Calculated properties

* Hf4Mn5Fe3 [Amm2]: r2SCAN meta-GGA largest atomic moment 2.93 μB, magnetisation 0.73 T, size of the spin polarisation at Fermi level 29 %
* La₆CoSi₃ [C2/m, No. 12]: r2SCAN meta-GGA largest atomic moment 1.31 μB, magnetisation 0.00 T, size of the spin polarisation at Fermi level 0.0 %, lead of parallel spins over the best other order -6 meV per magnetic atom
* ZrVO₄ [Cmmm, No. 65]: r2SCAN+U largest atomic moment 0.83 μB, magnetisation 0.00 T, lead of parallel spins over the best other order -1 meV per magnetic atom
* NaCrBr₃ [Pnma, No. 62]: r2SCAN+rVV10 largest atomic moment 3.57 μB, magnetisation 0.37 T, lead of parallel spins over the best other order 17 meV per magnetic atom
* CuRu₂O₆ [P4₂/mnm, No. 136]: r2SCAN meta-GGA largest atomic moment 0.75 μB, magnetisation 0.00 T, size of the spin polarisation at Fermi level 0.0 %, lead of parallel spins over the best other order -23 meV per magnetic atom
* Li₂Co₃O₆ [C2/m, No. 12]: r2SCAN+U largest atomic moment 1.03 μB, magnetisation 0.00 T, lead of parallel spins over the best other order -5 meV per magnetic atom
* Co₂Ga₂Se₂S₃ [P3̄m1, No. 164]: r2SCAN meta-GGA largest atomic moment 2.43 μB, magnetisation 0.00 T, lead of parallel spins over the best other order -127 meV per magnetic atom
* K2Cu3CoO6 [R-3m]: r2SCAN meta-GGA (remark: the magnetic order is undecided) largest atomic moment 0.43 μB, magnetisation 0.13 T, size of the spin polarisation at Fermi level 99 %, lead of parallel spins over the best other order 0.0 meV per magnetic atom
* AgMn₂GaS₄ [Pmn2₁, No. 31]: r2SCAN meta-GGA largest atomic moment 4.14 μB, magnetisation 0.00 T, lead of parallel spins over the best other order -98 meV per magnetic atom
* AgRuO3 [R-3c]: DFT (PBE) largest atomic moment 1.02 μB, magnetisation 0.00 T, lead of parallel spins over the best other order -67 meV per magnetic atom
* FeCoPt2 [Pmmn]: r2SCAN+rVV10 largest atomic moment 3.28 μB, magnetisation 1.25 T, size of the spin polarisation at Fermi level 20 %, lead of parallel spins over the best other order 30 meV per magnetic atom
* MnTaO₃F [Cc, No. 9]: r2SCAN+U largest atomic moment 4.10 μB, magnetisation 0.00 T, lead of parallel spins over the best other order -23.6 meV per magnetic atom
* Ac₂CoTiO₆ [C2/m, No. 12]: r2SCAN+U largest atomic moment 2.60 μB, magnetisation 0.00 T, lead of parallel spins over the best other order -5 meV per magnetic atom
* Li₅MnO₄ [Aea2, No. 41]: r2SCAN meta-GGA (remark: the magnetic order is undecided) largest atomic moment 3.06 μB, magnetisation 0.49 T, lead of parallel spins over the best other order 0.0 meV per magnetic atom
* BaFeMo₂O₈ [P3̄m1, No. 164]: r2SCAN meta-GGA largest atomic moment 3.45 μB
* GdBiTe3 [R3m]: r2SCAN meta-GGA largest atomic moment 7.03 μB, magnetisation 0.00 T, lead of parallel spins over the best other order -1 meV per magnetic atom
* Li₂CuFeO₄ [P2₁/m, No. 11]: r2SCAN+U largest atomic moment 3.95 μB, magnetisation 0.50 T, lead of parallel spins over the best other order -70 meV per magnetic atom
* Sc₁₀Mn₃Co₈Ga₃ [R3̄m, No. 166]: r2SCAN meta-GGA (remark: the magnetic order is undecided) largest atomic moment 1.47 μB, magnetisation 0.00 T, size of the spin polarisation at Fermi level 2 %, lead of parallel spins over the best other order -18 meV per magnetic atom
* AlV5O10 [P-1]: r2SCAN+U largest atomic moment 1.49 μB, magnetisation 0.58 T, lead of parallel spins over the best other order 3 meV per magnetic atom
* LaCoBeSi₂ [I4̄m2, No. 119]: r2SCAN meta-GGA largest atomic moment 1.17 μB, magnetisation 0.00 T, size of the spin polarisation at Fermi level 0.0 %, lead of parallel spins over the best other order -43 meV per magnetic atom
* Mn₃NiZnGa [Immm, No. 71]: r2SCAN meta-GGA largest atomic moment 3.75 μB, magnetisation 1.72 T, size of the spin polarisation at Fermi level 10 %, lead of parallel spins over the best other order 25 meV per magnetic atom
* MnO [Amm2, No. 38]: r2SCAN+U largest atomic moment 4.19 μB, magnetisation 0.00 T, lead of parallel spins over the best other order -141 meV per magnetic atom; vs experimental value: MnO (rock-salt, Fm-3m): ordered moment 4.7 μB (for Mn)
* CoTaN₂ [P6₃/mmc, No. 194]: r2SCAN meta-GGA largest atomic moment 2.08 μB, magnetisation 0.60 T, size of the spin polarisation at Fermi level 29 %, lead of parallel spins over the best other order 22 meV per magnetic atom
* calcite-type MnCO₃: DFT (PBE) largest atomic moment 4.19 μB, magnetisation 0.00 T, lead of parallel spins over the best other order -36 meV per magnetic atom; vs experimental value: ordered moment 5 μB (calcite, for Mn)